H<sub>2</sub>S on the (101) surface of α-cristobalite SiO<sub>2</sub> carrying 4.9 F atoms per nm², molecular adsorption, coverage 0.61 nm⁻²; RPBE-D3//r²SCAN+rVV10 (remark: not checked against measurements); adsorption energy E<sub>ads</sub> (negative = exothermic) -0.22 eV
Ru(CO)<sub>4</sub> on Ru(0001) with 7.9 preadsorbed O atoms per nm², cell cross-section 1.02 nm^2; optB88-vdW//rev-vdW-DF2 (remark: the same calculation in rev-vdW-DF2 missed its lab check on clean surfaces); E<sub>ads</sub> (negative if bound) -2.63 eV
AlMe2(OiPr) adsorbed on bare CoSi2(111), ending in a Si-Co-Si trilayer, molecular adsorption, coverage 0.91 nm⁻²; rev-vdW-DF2 (remark: not checked against measurements; counts from the monomer, though the vapour can be largely dimers; at best metastable, as a reacted form is lower in r2SCAN+rVV10); adsorption energy E<sub>ads</sub> (negative = exothermic) -2.09 eV
SiH<sub>2</sub>Cl<sub>2</sub> on the Si-terminated TiSi<sub>2</sub>(111) slab (Strukturbericht C54, initial Cl adatom density 10.3 per nm²), cell cross-section 1.36 nm^2; rev-vdW-DF2 (remark: this method missed its lab check on clean surfaces; the surface itself rearranges; the layer rearranges into a lower form than its reference; an adsorbed state may be short-lived; the layer has a lower arrangement that the search missed; may include a further rebuilding of the surface); E<sub>ads</sub> (negative if bound) -0.28 eV
atomic O on the β-Si<sub>3</sub>N<sub>4</sub>(0001) surface carrying 6.0 NH<sub>2</sub> and 6.0 NH per nm², adsorbate loading of 0.67 per nm²; r²SCAN+rVV10 (remark: not checked against measurements; at best metastable, as a reacted form is lower in r2SCAN+rVV10); adsorption energy E<sub>ads</sub> (negative = exothermic) -2.35 eV; adsorption energy per half O<sub>2</sub> molecule consumed, free O<sub>2</sub> as reference 0.49 eV
Al(N(CH3)2)3 adsorbed on Al/Ni-terminated NiAl(110); RPBE//rev-vdW-DF2 (remark: the same calculation in rev-vdW-DF2 missed its lab check); E<sub>ads</sub> (negative if bound) -0.75 eV; reaction energy to form it from solid aluminum and gaseous CH<sub>4</sub>, NH<sub>3</sub> and H<sub>2</sub> 5.71 eV
WF<sub>6</sub> on an initially clean (100) surface of MgO, molecular adsorption, coverage 0.71 nm⁻²; RPBE-D3//r²SCAN+rVV10 (remark: not checked against measurements; a bond of the surface opens); adsorption energy E<sub>ads</sub> (negative = exothermic) -1.49 eV
adsorbed CH<sub>2</sub>CO on Rh(211); RPBE//rev-vdW-DF2 (remark: the same calculation in rev-vdW-DF2 missed its lab check); E<sub>ads</sub> (negative if bound) -0.92 eV; formation energy (gas-phase references: CH<sub>4</sub>, H<sub>2</sub>O, H<sub>2</sub>) 3.03 eV
adsorbed N<sub>2</sub> on Mo(110) with preadsorbed NH at 7.1 per nm², cell cross-section 1.12 nm^2; r²SCAN+rVV10//rev-vdW-DF2 (remark: the same calculation in rev-vdW-DF2 missed its lab check on clean surfaces; the layer has a lower arrangement that the search missed; the search may have missed a lower arrangement of the layer); E<sub>ads</sub> (negative if bound) -1.21 eV; weakening of adsorption relative to the clean surface (positive if weaker) 0.59 eV
CO adsorbed on OH-terminated 4H-SiC(0001), with one OH on each top Si atom, molecular adsorption, coverage 1.02 nm⁻²; r²SCAN+rVV10 (remark: not checked against measurements; an idealized termination); adsorption energy E<sub>ads</sub> (negative = exothermic) -0.14 eV
RuCp2 adsorbed on bare NiSi(010), in the setting Pnma, whose b is the shortest axis, molecular adsorption, coverage 0.89 nm⁻²; rev-vdW-DF2 (remark: not checked against measurements; may include a relaxation of the slab itself; the thin slab distorts; the surface is metastable, as it has a lower form; at best metastable, as a reacted form is lower in r2SCAN+rVV10); adsorption energy E<sub>ads</sub> (negative = exothermic) -0.68 eV
AlMe2Cl adsorbed on hydroxylated monoclinic HfO2(001), with 7.6 bridging OH per nm², molecular adsorption, coverage 0.95 nm⁻²; RPA+rSE@PBEsol//r²SCAN+rVV10 (remark: not checked against measurements; counts from the monomer, though the vapour can be largely dimers); adsorption energy E<sub>ads</sub> (negative = exothermic) -2.20 eV
Co(CO)<sub>3</sub>(NO) adsorbed on the hydroxylated (0001) surface of α-Al<sub>2</sub>O<sub>3</sub>, with 15.3 bridging OH groups per nm², molecular adsorption, coverage 0.73 nm⁻²; HSE06-D3//r²SCAN+rVV10 (remark: not checked against measurements); adsorption energy E<sub>ads</sub> (negative = exothermic) -0.56 eV
MoOCl<sub>4</sub> on H-precovered Co(0001) at one monolayer, H in fcc hollows, molecular adsorption, coverage 1.19 nm⁻²; r²SCAN+rVV10 (remark: not checked against measurements); adsorption energy E<sub>ads</sub> (negative = exothermic) -1.04 eV
Si(nPr)Cl3 adsorbed on W(110), with half a layer of O in threefold hollows (2×1), molecular adsorption, coverage 0.88 nm⁻²; rev-vdW-DF2 (remark: not checked against measurements; at best metastable, as a reacted form is lower in r2SCAN+rVV10); adsorption energy E<sub>ads</sub> (negative = exothermic) -0.65 eV
PH<sub>3</sub> adsorbed on single-layer WSe<sub>2</sub> without a substrate, molecular adsorption, coverage 0.66 nm⁻²; ωB97M-V//r²SCAN+rVV10 (remark: not checked against measurements); adsorption energy E<sub>ads</sub> (negative = exothermic) -0.22 eV